At the PET-OMat-S (machine-learned potential) level, a nanosheet of InScSTe2 (-1% biaxial strain in its plane) shows a lowest optical-branch frequency at the BZ center (negative for an imaginary mode) of 18.58 cm-1.

At the LDA level, Ga2AlPAs2 (P3m1, #156) shows a lowest optical-branch frequency at the BZ center (negative for an imaginary mode) of 58.09 cm-1.

According to PET-OMat-S (machine-learned potential), CdZnTe2 (P-4m2, #115) (+2.4% biaxial strain in the (110) plane) has a lowest optical-branch frequency at the BZ center (negative for an imaginary mode) of 44.20 cm-1.

At the PET-MAD-S 1.6+D3(BJ) (machine-learned potential) level, InAlSbAs (R3m, #160) shows a lowest optical-branch frequency at the BZ center (negative for an imaginary mode) of 43.26 cm-1.

According to r2SCAN, BaIn2 (P4/nmm) has a lowest optical-branch frequency at the BZ center (negative for an imaginary mode) of 51.84 cm-1.

According to PET-OMat-S (machine-learned potential), Ta3SiC4 (P-43m) has a lowest optical-branch frequency at the BZ center (negative for an imaginary mode) of 115.4 cm-1.

According to PET-OMat-S (machine-learned potential), BaFe2HfO6 (R32) (remark: not the ground state) has a lowest optical-branch frequency at the BZ center (negative for an imaginary mode) of -237.0 cm-1.

At the PBEsol level, Ruddlesden-Popper strontium orthostannate (I4/mmm, #139) (-1.2% biaxial strain in the (100) plane) shows a lowest optical-branch frequency at the BZ center (negative for an imaginary mode) of 81.11 cm-1.

At the SevenNet-0 (machine-learned potential) level, SrSnMoO6 (P312, #149) shows a lowest optical-branch frequency at the BZ center (negative for an imaginary mode) of 68.74 cm-1.

At the r2SCAN level, LaTaO4 (P-4m2) shows a lowest optical-branch frequency at the BZ center (negative for an imaginary mode) of -218.6 cm-1.

At the SevenNet-l3i5 (machine-learned potential) level, Cu2IrAg (C2/m, #12) shows a lowest optical-branch frequency at the BZ center (negative for an imaginary mode) of 83.13 cm-1.

At the revPBE level, CuAu-type InGaAs2 (+1.5% biaxial strain in the (001) plane) shows a lowest optical-branch frequency at the BZ center (negative for an imaginary mode) of 61.80 cm-1.

According to PBE, K2Ca2AsP (P4mm, #99) has a lowest optical-branch frequency at the BZ center (negative for an imaginary mode) of 47.75 cm-1, an average high-frequency dielectric constant of 5.715 and a static refractive index n(0) averaged over directions of 2.391.

According to PET-OMAD-S (machine-learned potential), Pt3NiAl4 (R3, #146) (+1% biaxial strain in the (0001) plane, other dimensions held) has a lowest optical-branch frequency at the BZ center (negative for an imaginary mode) of 88.23 cm-1.

According to MACE-MPA-0 (machine-learned potential), PtCu5 (R-3m, #166) has a lowest optical-branch frequency at the BZ center (negative for an imaginary mode) of -29.10 cm-1.

According to PET-OMAD-S (machine-learned potential), In2Al2AsSb3 (Pmm2, #25) (+1.6% biaxial strain in the (100) plane, other dimensions held) has a lowest optical-branch frequency at the BZ center (negative for an imaginary mode) of 42.57 cm-1.

At the PET-OMat-S (machine-learned potential) level, CaCuGaP2 (I-4m2) shows a lowest optical-branch frequency at the BZ center (negative for an imaginary mode) of 92.81 cm-1.

At the r2SCAN level, hcp cadmium (P63/mmc, #194) (+2.25% uniaxial strain along [11-20]) shows a lowest optical-branch frequency at the BZ center (negative for an imaginary mode) of 31.58 cm-1.

According to PET-OMat-S (machine-learned potential), Ru3RhAl4 (Im-3m, #229) has a lowest optical-branch frequency at the BZ center (negative for an imaginary mode) of 107.4 cm-1.

According to PBE, Au3Cd (Pm-3m) (at 6 GPa) has a lowest optical-branch frequency at the BZ center (negative for an imaginary mode) of 76.66 cm-1.

According to PBE+U+D3, CsAgO (Cmcm, #63) has a lowest optical-branch frequency at the BZ center (negative for an imaginary mode) of 11.97 cm-1.

According to PET-OMat-S (machine-learned potential), In5N3As2 (I-4m2, #119) has a lowest optical-branch frequency at the BZ center (negative for an imaginary mode) of 37.21 cm-1.

According to PET-OMat-S (machine-learned potential), BaSrMn2O6 (Fm-3m, #225) (remark: not the ground state) has a lowest optical-branch frequency at the BZ center (negative for an imaginary mode) of 32.20 cm-1.

According to r2SCAN, In2Ga2AlSb5 (R3m, #160) (+0.75% biaxial strain in the (0001) plane) has a lowest optical-branch frequency at the BZ center (negative for an imaginary mode) of 28.89 cm-1.

According to SevenNet-0 (machine-learned potential), Mn2AuZn (P4/mmm, #123) (remark: not the ground state) has a lowest optical-branch frequency at the BZ center (negative for an imaginary mode) of 100.5 cm-1.

At the PBEsol level, Li3Cd (Fm-3m, #225) (on the lattice of Li3Pt) shows a lowest optical-branch frequency at the BZ center (negative for an imaginary mode) of 268.3 cm-1.

At the r2SCAN level, indium suboxide (In2O) (Pn-3m, #224) shows a lowest optical-branch frequency at the BZ center (negative for an imaginary mode) of -85.50 cm-1.

At the BLYP level, indium antimonide (InSb) (P63mc, #186) (on the lattice of GaSb) shows a lowest optical-branch frequency at the BZ center (negative for an imaginary mode) of 10.53 cm-1.

According to PBEsol, nitratine (sodium nitrate) (+2.4% biaxial strain in the (0001) plane) has a lowest optical-branch frequency at the BZ center (negative for an imaginary mode) of 71.83 cm-1, an average high-frequency dielectric constant of 2.269, a static refractive index n(0) averaged over directions of 1.506 and an extraordinary minus ordinary refractive index of -0.231. In experiments on unstrained NaNO3 (nitratine, R-3c), the refractive index is 1.5 (at 589 nm, mean refractive index). In experiments on unstrained NaNO3 (soda-niter, R-3c), the size of the birefringence is 0.251 (single crystal, at 589 nm).

At the SevenNet-l3i5 (machine-learned potential) level, NbSiC2 (P63mc, #186) shows a lowest optical-branch frequency at the BZ center (negative for an imaginary mode) of 64.47 cm-1.

According to PBEsol, normal spinel magnesium gallate (at 6 GPa) has a lowest optical-branch frequency at the BZ center (negative for an imaginary mode) of 132.2 cm-1, an average high-frequency dielectric constant of 3.623, a static refractive index n(0) averaged over directions of 1.903 and an extraordinary minus ordinary refractive index of 0.000. In the lab, MgGa2O4 (spinel, Fd-3m) at ambient pressure shows a refractive index of 1.88 (single crystal, at 600 nm, ellipsometry).

According to MACE-MPA-0 (machine-learned potential), MnGe3S2Se2 (Imm2, #44) has a lowest optical-branch frequency at the BZ center (negative for an imaginary mode) of -131.6 cm-1.